bare CaO(100) surface, top Ca atom (originally bonded to 5 O) carrying 1 OCH3 (the surface has 1 H on its O atoms), 1.37 nm² supercell by r²SCAN+rVV10 → Bader atomic charge of Ca 1.56 e, total Bader charge on the ligands -0.81 e, outward displacement of the Ca atom 0.14 Å, shortest Ca–surface bond length 2.33 Å, Nb(Ca–surface), remaining 5